Computed values

Within r2SCAN+rVV10, Fm-3m BaSe(100) on Fm-3m KBr(100) is found to have a work per unit area to separate the interface into two free surfaces of 0.556 J m⁻², a minimum distance across the interface d_min of 3.28 Å and an interface dipole (ID) of 0.166 eV.

the ZnTe(111)A/Bi₂Te₂S(0001) heterointerface, coincidence cell 2 was studied in r2SCAN+rVV10 with HSE06 band edges, where its ΔEv (film relative to the substrate) equals 0.828 eV and its ΔEc (film relative to the substrate) equals 2.63 eV.

the MgO₂H₂(0001)/BaMg₂Bi₂(0001) heterointerface was studied in r2SCAN+rVV10 with HSE06 band edges, where its ΔEv (film relative to the substrate) equals -4.96 eV and its ΔEc (film relative to the substrate) equals 1.01 eV.

the junction between InₓGa₁₋ₓAs (x = 0.25) and MgS on a (110) GaAs substrate was studied in HSE06+SOC, where its ΔEv (first layer relative to the second layer) equals 2.80 eV, its calculated Eg(first layer) equals 0.976 eV and its calculated Eg(second layer) equals 4.53 eV.